Q: What does DFT-r2SCAN give for a (0001)-cut slab of Rh2Co (approximately 13 Å thick, {111} in cubic notation)?
A: The net magnetic moment is 0.8 μB per atom.

Task: estimate the DFT-r2SCAN result for PrIrGe (Pnma).
Answer: net magnetic moment 0.7 μB per atom

Task: estimate the DFT-r2SCAN result for ScFeIrRh (#216).
Answer: net magnetic moment 1.2 μB per atom

Q: What does DFT-r2SCAN give for Cr2Fe5 (#139)?
A: The net magnetic moment is 1.7 μB per atom.

Task: estimate the DFT-r2SCAN result for the (001) surface of FePd3Cu (Cmcm) (5.8 Å film).
Answer: net magnetic moment 0.9 μB per atom

Task: estimate the PBEsol+SOC result for SrMnSi (P4/nmm).
Answer: net magnetic moment 0.7 μB per atom

Q: What does DFT-PBEsol give for Co3NiCu2 (#6)?
A: The net magnetic moment is 0.9 μB per atom.

Task: estimate the DFT-r2SCAN result for a (111)-cut slab of Ti6Al2C (slab thickness of about 14 Å, surface indexed in the ordered cell).
Answer: net magnetic moment 0.5 μB per atom

Q: What does DFT-r2SCAN give for the (010) facet of FeRhS4 (#14) (thickness t = 11.0 Å)?
A: The net magnetic moment is 0.2 μB per atom.

Task: estimate the DFT-HSE06 result for MnAu2Sn6 (#71).
Answer: net magnetic moment 0.4 μB per atom

Q: What does rVV10 give for a 2D slab of Hf3V2S10 (#12) (2 monolayers)?
A: The net magnetic moment is 0.1 μB per atom.

Q: What does DFT-PBEsol give for FeCoSi (#62)?
A: The net magnetic moment is 0.6 μB per atom.

Task: estimate the AM05 result for Hf6TiMnPd4 (I4mm) (remark: not the ground state).
Answer: net magnetic moment 0.2 μB per atom

Task: estimate the DFT-PBEsol result for the (101) facet of Co2Pt3Cu (#123) (thickness t = 10.4 Å).
Answer: net magnetic moment 0.8 μB per atom

Q: What does DFT-PBEsol give for the (110) surface of Ni (Fm-3m) (12.2 Å film)?
A: The net magnetic moment is 0.6 μB per atom.

Q: What does DFT-PBEsol give for the (11-20) facet of RbCrSe2 (#166) (thickness t = 5.7 Å)?
A: The net magnetic moment is 0.5 μB per atom.